Computed values

According to DFT (r2SCAN), Ca2Mg(BO3)2 (space group C2/m) (600 K) has a median heat-carrier MFP of 1.9 nm, a median vg of heat-carrying phonons of 3.9 km/s and a median τph (heat carriers) of 0.48 ps.